Simulation summary

1. Sc2Ni2In (P4/mbm): r²SCAN states at the Fermi level per eV per atom of its element (Sc 3d) 0.53, states at the Fermi level per eV per atom of its element (Ni 3d) 0.30, states at the Fermi level per eV per atom of its element (In 5s) 0.026, states at the Fermi level per eV per atom of its element (In 5p) 0.50
2. BaSrYSbO₆ (P222): r²SCAN electrons per atom (filled shells, Ba 5p) 5.9, band centre from the valence band top (filled shells, Ba 5p) -10.50 eV, electrons per atom (filled shells, Y 4d) 1.3, band centre from the valence band top (filled shells, Y 4d) -2.40 eV, electrons per atom (filled shells, Sb 5s) 0.7, band centre from the valence band top (filled shells, Sb 5s) -7.22 eV
3. Bi5MnFe4O15 (P1): r2SCAN+U formation energy -1.56 eV/atom
4. Li₂SeI₆ (R3̄): r2SCAN shifted to the HSE06 gap+SOC theoretical onset above band gap 0.06 eV, onset of direct absorption at 10 per μm 2.19 eV, direct absorption at 589 nm 4.8 per μm, efficiency of an ideal solar cell 0.5 μm thick by direct absorption 20.2 %
5. FeNi2Rh (I4/mmm): r²SCAN resistivity times mean free path along worst axis 12.5 ×10⁻¹⁶ Ω m², spin polarisation of current 53 %
6. Sr₂AgIn₃Sn₄ (P4̄m2): r²SCAN unscreened plasma energy of free electrons 4.67 eV, least unscreened plasma energy over polarisations 1.62 eV, lowest plasmon 11.31 eV, sunlight absorbed by an opaque piece 39 %, daylight through a 10 nm film 19 %, width of hyperbolic range 0.38 eV
7. CrCoP (P6̄2m): r²SCAN resistivity times mean free path along worst axis 33.9 ×10⁻¹⁶ Ω m²
8. La₂NiGe₃ (Pmm2): r²SCAN interband ε2 (3 eV) 13, interband ε2 (5 eV) 8.9